Computed values

A defect pair of a W substitutional on Mo and a N substitutional on S in 2H-moly disulfide (space group P63/mmc, #194) (2H polytype, at the measured lattice, charge -1, Cs symmetry, local vibrational mode: the 2nd highest of 4) was studied in HSE06, where its harmonic vibrational wavenumber equals 571 1/cm.
The band of the symmetric C-H stretch of CH3 bonded to O (3 modes per cell) at the reacting site after the step O-H* + Si(nPr)(OMe)3 → O-Si(OMe)3* + C3H8 on OH-terminated α-cristobalite SiO2(101) with 4.9 single Si-OH groups per nm² (1.6 nm² surface cell) was studied in PBEsol (remark: such values missed their lab check in r2SCAN+rVV10; the product may have lower forms), where its intensity-weighted mean harmonic frequency equals 2945 1/cm.
Within r2SCAN+rVV10, the band of the antisymmetric N-C stretch of CH3 bonded to N (mixed with the rock of CH3 bonded to N; 3 modes per cell) at the reacting site after the step O-H* + Hf(NMe2)4 → O-Hf(NMe2)3* + HNMe2 on 4H-SiC(0001) passivated with one OH group per surface silicon (1.0 nm² surface cell) (remark: an idealized termination; the product may have lower forms) is found to have an intensity-weighted mean harmonic frequency of 1164 1/cm.
Within r2SCAN+rVV10, the band of the O-H stretch of hydrogen-bonded OH bonded to two Zn (one mode per cell) at the reacting site after the step O-SiH2(NEt2)* + H2O → O-SiH2(OH)* + HNEt2 (earlier: SiH2(NEt2)2 binds at O-H and loses NEt2 as HNEt2) on amorphous InGaZnO4 with a surface OH density of 6.9 nm⁻² (1.2 nm² surface cell) (remark: such values missed their lab check in r2SCAN+rVV10; one small patch, and a learned potential made the glass; the product may have lower forms) is found to have an ω_harm of 3652 1/cm and a harmonic vibrational frequency upon H-to-D isotopic substitution of 2660 1/cm.
A defect pair of a vacancy on the O sublattice and a C substitutional on O in hafnium zirconate (HfZrO4) (space group Pc, #7) (polar orthorhombic phase, Hf and Zr in alternate (001) planes, charge +3, at a 3-fold site of O, C1 symmetry, local vibrational mode: the only one, mainly a stretch of O-C) was studied in RPBE at r2SCAN's lattice (remark: its lab check passed, but had no case like this), where its harmonic vibrational wavenumber equals 1007 1/cm.
The band of the Si-H stretch of SiH bonded to Ge and two Si (one mode per cell) at the reacting site after the step PH3(g) → PH2* + H* (at two bonded surface atoms (bare Ge and bare Ge)) on H-terminated Si(110) (apart from the reaction site) (1.3 nm² surface cell) was studied in PBEsol (remark: the product may have lower forms), where its ω_harm equals 2080 1/cm.
A defect pair of a vacancy on the W sublattice and an O substitutional on Se in 2H-tungsten(IV) selenide (2H polytype, at the measured lattice, charge -1, Cs symmetry, local vibrational mode: the 3rd highest of 4) was studied in PBEsol (remark: the ground state's spin is unsure; may lie within the host's longitudinal optical band), where its harmonic vibrational wavenumber equals 303 1/cm.
Within rev-vdW-DF2, the band of the S-H stretch of SH bonded to Ge (one mode per cell) at the reacting site before the step S-H* + HfCl4 → S-HfCl3* + HCl on fully passivated Ge(100)-2×1 with one SH on each dimer atom along one side of the row and one H on each along the other (1.3 nm² surface cell) is found to have an ω_harm of 2543 1/cm.
Within r2SCAN+rVV10, a gain peak (mostly the bend of OH bonded to two Al and Hf) in the infrared difference spectrum (after less before, reacting groups only, field normal to the surface, 20 cm-1 line width) of the step O-H* + HfBr4 → O-HfBr3* + HBr on hydroxyl-terminated α-Al2O3(0001) (15.3 μ-OH/nm²) (1.4 nm² surface cell) (remark: such values missed their lab check in r2SCAN+rVV10; the product may have lower forms) is found to have an ω_harm of 1112 1/cm.
A S substitutional on O in wurtzite zinc monoxide (charge 0, C3v symmetry, local vibrational mode: the highest of 2, 2-fold degenerate, in a phonon gap) was studied in HSE06 at r2SCAN's lattice (remark: its lab check passed, but had no case like this), where its harmonic vibrational wavenumber equals 368 1/cm.
Within rev-vdW-DF2, the band of the rock of CH3 bonded to O (2 modes per cell) at the reacting site before the step OMe* → O* + CH3* (earlier: OMe is adsorbed alone) on clean (0001) surface of ruthenium (1.0 nm² surface cell) (remark: such values missed their lab check in r2SCAN+rVV10) is found to have an intensity-weighted mean harmonic frequency of 1118 1/cm.
Within r2SCAN+rVV10, the band of the antisymmetric N-H stretch of NH2 bonded to two Hf (3 modes per cell) at the reacting site before the step N-H* + HfCl4 → N-HfCl3* + HCl on aminated monoclinic-phase HfO2(001) surface with 3.8 nm⁻² bridging NH2 plus 3.8 nm⁻² bridging OH (1.1 nm² surface cell) (remark: such values missed their lab check in r2SCAN+rVV10) is found to have an intensity-weighted mean harmonic frequency of 3556 1/cm, an anharmonicity-corrected wavenumber (Morse model) of 3399 1/cm and a harmonic vibrational frequency upon H-to-D isotopic substitution of 2617 1/cm.